DFT results

Task: estimate the PBEsol result for the band of the O-H stretch of OH bonded to Hf (the 2nd highest in wavenumber of 3 such; one mode per cell) at the reacting site before the step Hf-O-H* + Ti(OMe)4 → Hf-O-Ti(OMe)3* + MeOH (earlier: HfCl4 binds at O-H and loses Cl as HCl, then H2O replaces the grafted group's Cl with OH, releasing HCl (three times)) on α-cristobalite SiO2(101) with 4.9 single silanols per nm² (1.6 nm² cell) (remark: not checked against measurements).
Answer: IR intensity per cell from the dynamic dipole normal to the surface 1.2 km/mol